First-principles data

We ran DD-r²SCAN on antisite arsenic on the boron sublattice in cubic boron arsenide (μ_tot(q = +2) = 0 μB, μ_tot(q = +1) = 1 μB) and found that its ΔQ in the one-dimensional configuration coordinate diagram (+2/+1) is 0.79 amu^½ Å and its maximum atomic displacement between charge states +2 and +1 is 0.04 Å. We ran HISS on gallium-site lithium paired with gallium-site aluminum in GaN (gallium(III) nitride) (μ_tot(q = -1) = 1 μB, μ_tot(q = -2) = 0 μB) and found that its ΔQ in the one-dimensional configuration coordinate diagram (-1/-2) is 1.93 amu^½ Å and its maximum atomic displacement between charge states -1 and -2 is 0.28 Å. When a zinc vacancy paired with antisite gallium on the zinc sublattice in InGaZnO4 (IGZO) (P2/m) (ordered cations, spin moment of 1 μB in the 0 charge state and 0 μB in the -1 charge state) is calculated with r2SCAN (remark: one charge is never the lowest (negative U)), the ΔQ in the one-dimensional configuration coordinate diagram (0/-1) is 1.14 amu^½ Å and the maximum atomic displacement between charge states 0 and -1 is 0.05 Å. We ran r2SCAN on an interstitial nickel atom in baddeleyite-type hafnia (μ_tot(q = +1) = 1 μB, μ_tot(q = 0) = 0 μB) and found that its ΔQ in the one-dimensional configuration coordinate diagram (+1/0) is 10.17 amu^½ Å and its maximum atomic displacement between charge states +1 and 0 is 1.19 Å. We ran DD-r²SCAN on oxygen-site phosphorus in β-gallium(III) oxide (C2/m) (4-coordinate O site, mean O–Ga bond length 2.01 Å, spin-only moments 1 μB (charge +4) and 0 μB (charge +3)) (remark: it has rearranged away from the named sites; one charge is never the lowest (negative U); the same atoms are lower as another defect; an unsure charge correction) and found that its ΔQ in the one-dimensional configuration coordinate diagram (+4/+3) is 7.10 amu^½ Å and its maximum atomic displacement between charge states +4 and +3 is 0.77 Å. When an interstitial O atom close to the interface of amorphous Al2O3 with single-layer MoS2 (a-Al2O3, 2.1 Å from interface 1, neighbours 1 Al + 1 O at q = +2, 2 Al + 1 H at q = -2) is calculated with HSE06+D3(BJ) (remark: one site in one model; the defect moves or rebonds away from this site; this method missed its lab check; includes rebonding), the ΔQ = (Σ m_i ΔR_i²)^½ between charge states 0 and -2 is 9.9 amu^½ Å. When hafnium-site iron in hafnon (hafnium orthosilicate) (μ_tot(q = -1) = 5 μB, μ_tot(q = -2) = 4 μB) is calculated with HSE06, the ΔQ in the one-dimensional configuration coordinate diagram (-1/-2) is 1.50 amu^½ Å and the maximum atomic displacement between charge states -1 and -2 is 0.09 Å. We ran DD-r²SCAN on a carbon vacancy paired with carbon-site oxygen in 4H-silicon carbide (first defect on the hexagonal (h) and second on the cubic (k) C site, net magnetic moment 1 μB when the charge is +3 and 0 μB when it is +2) (remark: one charge is never the lowest (negative U); the pair isn't bound at some charges) and found that its ΔQ in the one-dimensional configuration coordinate diagram (+3/+2) is 1.37 amu^½ Å and its maximum atomic displacement between charge states +3 and +2 is 0.15 Å. We ran HSE06 on zirconium-site manganese in m-zirconium dioxide (μ_tot(q = +1) = 4 μB, μ_tot(q = 0) = 3 μB) (remark: the spin is unsure) and found that its ΔQ in the one-dimensional configuration coordinate diagram (+1/0) is 2.69 amu^½ Å and its maximum atomic displacement between charge states +1 and 0 is 0.18 Å. When O_i near the a-HfO2/a-In2O3 interface (d = 3.0 Å from interface 2 into a-HfO2, first shell: 3 Hf / 1 O (charge 0), 3 Hf (charge -2)) is calculated with HSE06 (remark: one site in one model; one charge is only metastable; this method missed its lab check; includes rebonding), the ΔQ = (Σ m_i ΔR_i²)^½ between charge states 0 and -1 is 6.5 amu^½ Å. We ran r2SCAN on Al on Si's site next to a vacancy of O in α-quartz SiO2 (P3221) (net spin 0 μB at charge +1 and 1 μB at charge 0, in a metastable form at charge +1) (remark: it has rearranged away from the named sites; one charge is never the lowest (negative U)) and found that its ΔQ in the one-dimensional configuration coordinate diagram (+1/0) is 9.07 amu^½ Å and its maximum atomic displacement between charge states +1 and 0 is 1.16 Å. When indium-site rhodium in bixbyite indium(III) oxide (6-coordinate In site, mean In–O bond length 2.18 Å, spin-only moments 1 μB (charge +1) and 0 μB (charge 0)) is calculated with HISS, the ΔQ in the one-dimensional configuration coordinate diagram (+1/0) is 1.36 amu^½ Å and the maximum atomic displacement between charge states +1 and 0 is 0.10 Å. When Sb on Y's site in cubic Y2O3 (Ia-3) (on the Y site with 6 O neighbours at a mean 2.28 Å, net spin 0 μB at charge +2 and 1 μB at charge +1) is calculated with HISS (remark: one charge is never the lowest (negative U)), the ΔQ in the one-dimensional configuration coordinate diagram (+2/+1) is 2.32 amu^½ Å and the maximum atomic displacement between charge states +2 and +1 is 0.28 Å. When nitrogen at a substitutional site paired with aluminum at a substitutional site in Ge (germanium) (μ_tot(q = -1) = 1 μB, μ_tot(q = -2) = 0 μB) is calculated with HSE06 (remark: one charge is never the lowest (negative U)), the ΔQ in the one-dimensional configuration coordinate diagram (-1/-2) is 3.67 amu^½ Å and the maximum atomic displacement between charge states -1 and -2 is 0.40 Å. When an interstitial hydrogen atom paired with zirconium-site aluminum in HfZrO4 (HZO) (Pc) (μ_tot(q = -1) = 1 μB, μ_tot(q = -2) = 0 μB, q = -1 in a metastable atomic configuration) is calculated with DD-r²SCAN (remark: one charge is never the lowest (negative U)), the ΔQ in the one-dimensional configuration coordinate diagram (-1/-2) is 4.98 amu^½ Å and the maximum atomic displacement between charge states -1 and -2 is 0.54 Å. When Co on Ti's site in tetragonal SrTiO3 (I4/mcm) (net spin 3 μB at charge 0 and 4 μB at charge -1, in a metastable form at charge 0) is calculated with DD-r²SCAN (remark: depends on the cell's size; may include a distortion of the host itself), the ΔQ in the one-dimensional configuration coordinate diagram (0/-1) is 2.86 amu^½ Å and the maximum atomic displacement between charge states 0 and -1 is 0.22 Å. We ran HISS on magnesium-site platinum in MgO (magnesia) (μ_tot(q = +1) = 1 μB, μ_tot(q = 0) = 2 μB) and found that its ΔQ in the one-dimensional configuration coordinate diagram (+1/0) is 1.66 amu^½ Å and its maximum atomic displacement between charge states +1 and 0 is 0.17 Å. When gallium-site antimony in GaP (gallium(III) phosphide) (μ_tot(q = +1) = 1 μB, μ_tot(q = 0) = 0 μB) is calculated with HISS, the ΔQ in the one-dimensional configuration coordinate diagram (+1/0) is 4.07 amu^½ Å and the maximum atomic displacement between charge states +1 and 0 is 0.26 Å. We ran HISS on boron-site aluminum in h-boron nitride (P6_3/mmc) (μ_tot(q = -1) = 1 μB, μ_tot(q = -2) = 0 μB) (remark: one charge is never the lowest (negative U)) and found that its ΔQ in the one-dimensional configuration coordinate diagram (-1/-2) is 2.01 amu^½ Å and its maximum atomic displacement between charge states -1 and -2 is 0.20 Å. We ran HSE06 on In on Hf's site near the interface of amorphous HfO2 on amorphous InGaZn4O7 (6.0 Å into the amorphous HfO2 from interface 2, at a site bonded to 6 O) (remark: one site in one model; a metastable level; involves a charge at which the stack's own anions bond to each other; this method missed its lab check; includes rebonding) and found that its ΔQ = (Σ m_i ΔR_i²)^½ between charge states +1 and 0 is 6.6 amu^½ Å. When H at an interstitial site near the interface of h-BN on monolayer WSe2 (3.3 Å into the h-BN from interface 2, bonded to 1 N at charge +1, bonded to 2 B at charge -1) is calculated with HSE06+D3(BJ) (remark: one site in one model; includes a wider rearrangement of the stack; not converged with the cell's size; this method missed its lab check; includes rebonding), the ΔQ = (Σ m_i ΔR_i²)^½ between charge states +1 and -1 is 31.5 amu^½ Å. We ran HSE06 on interstitial O near the interface of HfO2 on Si(001) (0.7 Å into the Si from interface 1, the upper (001) face of Si against HfO2, bonded to 2 Si at charge 0, bonded to 1 Hf + 2 Si at charge -2) (remark: one site in one model; one charge is only metastable; this method missed its lab check; includes rebonding) and found that its ΔQ = (Σ m_i ΔR_i²)^½ between charge states 0 and -2 is 15.8 amu^½ Å. We ran HSE06 on aluminum-site molybdenum in AlN (aluminum nitride) (μ_tot(q = +3) = 0 μB, μ_tot(q = +2) = 1 μB) and found that its ΔQ in the one-dimensional configuration coordinate diagram (+3/+2) is 1.14 amu^½ Å and its maximum atomic displacement between charge states +3 and +2 is 0.08 Å. When In substituting for Hf near the a-HfO2/a-InGaZnO4 interface (layer: amorphous HfO2, distance from interface 1: 0.4 Å, bonded atoms: 6 O) is calculated with HSE06 (remark: one site in one model; includes a wider rearrangement of the stack; involves a charge at which the stack's own anions bond to each other; not converged with the cell's size; this method missed its lab check; includes rebonding), the ΔQ = (Σ m_i ΔR_i²)^½ between charge states +1 and -1 is 22.3 amu^½ Å.